Within DFT-r2SCAN, Sc13N15 in P4/nmm is found to have a volume of 11.9 Å³/atom.
Nb3AsS6 in P63/mcm was studied in DFT-r2SCAN, where its volume equals 19.0 Å³/atom.
Within DFT-r2SCAN, ZnY3 in Pnma is found to have a volume of 28.7 Å³/atom.
Within DFT-HSE06, GaInAuAgO4 in P2/m is found to have a volume of 13.4 Å³/atom.